Computed values

RPBE ΔSCF on r²SCAN+rVV10 geometries predicts that a surface Mo atom (bonded to O and 10 Mo, and to C of the adsorbate; 1.0 Å below the adsorbate-free surface's top heavy atom) beside reacted ZnEt2 (split into C2H5Zn (on Mo) and C2H5 (on Mo)) on half-monolayer (2×1) phase of O in triply coordinated sites on Mo(110) (coverage 0.89 per nm²) (remark: its lab check passed, but had no case like this; other products may be lower) has a core-level Mo 3d5/2 binding energy (from the Fermi level, calibrated to one measured line) of 228.10 eV and a core-level Mo 3d5/2 binding-energy shift (relative to the substrate's own line) of 0.20 eV.